Calculations on gaseous ZrCpBr (name: bromo(cyclopentadienyl)zirconium) with ωB97X-D3(BJ) yield a shortest Zr-C distance (center to ligand) of 2.427 Å, a longest Zr-C distance (center to ligand) of 2.514 Å, a Zr-Br distance of 2.533 Å and a Br-Zr-Cp angle of 177 degrees. With ωB97X-D3(BJ), we obtain for gaseous ZrCpBr3⁺ (doublet, cation of: tribromo(cyclopentadienyl)zirconium) a shortest Zr-C distance (center to ligand) of 2.543 Å, a longest Zr-C distance (center to ligand) of 2.605 Å, a shortest Zr-Br distance (center to ligand) of 2.437 Å, a longest Zr-Br distance (center to ligand) of 2.463 Å, a smallest Br-Zr-Br angle of 108 degrees and a largest Br-Zr-Br angle of 111 degrees. With PBE0-D3(BJ), we obtain for gaseous ZrCp2F2 a shortest Zr-C distance (centre to ligand) of 2.522 Å, a longest Zr-C distance (centre to ligand) of 2.546 Å, a Zr-F distance (centre to ligand) of 1.937 Å, an intrinsic atomic orbital charge on the central Zr of 1.61 e and a Bader charge on the central Zr of 2.41 e. With PBE0-D3(BJ), we obtain for gaseous ZrCpBr3 a shortest Zr-C distance (centre to ligand) of 2.481 Å, a longest Zr-C distance (centre to ligand) of 2.490 Å, a Zr-Br distance (centre to ligand) of 2.505 Å, an intrinsic atomic orbital charge on the central Zr of 1.15 e and a Bader charge on the central Zr of 2.17 e. With ωB97X-D3(BJ), we obtain for gaseous ZrCp2Me2⁺ (doublet, cation of: bis(cyclopentadienyl)dimethylzirconium) a shortest Zr-C distance (center to ligand) of 2.236 Å, a longest Zr-C distance (center to ligand) of 2.590 Å, a C-Zr-C angle of 90 degrees, a smallest C-Zr-Cp angle of 103 degrees, a largest C-Zr-Cp angle of 109 degrees and a Cp-Zr-Cp angle of 134 degrees. With ωB97X-D3(BJ), we obtain for gaseous Zr(CH2SiMe3)Cl3⁺ (doublet, rearranged, cation of: trichloro(trimethylsilylmethyl)zirconium) a shortest Zr-C distance of 2.609 Å and a shortest Zr-Cl distance of 2.287 Å. With ωB97X-D3(BJ), we obtain for gaseous ZrCpBr2⁻ (triplet, anion of: dibromo(cyclopentadienyl)zirconium) (remark: a ground state's spin is unsure) a shortest Zr-C distance (center to ligand) of 2.414 Å, a longest Zr-C distance (center to ligand) of 2.488 Å, a Zr-Br distance (center to ligand) of 2.639 Å, a Br-Zr-Br angle of 110 degrees, a smallest Br-Zr-Cp angle of 122 degrees and a largest Br-Zr-Cp angle of 128 degrees. Calculations on gaseous Zr(MeCp)Me(OMe) (name: methoxo(methyl)(methylcyclopentadienyl)zirconium) with ωB97X-D3(BJ) yield a shortest Zr-C distance (center to ligand) of 2.261 Å, a longest Zr-C distance (center to ligand) of 2.552 Å, a Zr-O distance of 1.932 Å, a C-Zr-MeCp angle of 112 degrees, a C-Zr-O angle of 113 degrees and a MeCp-Zr-O angle of 135 degrees.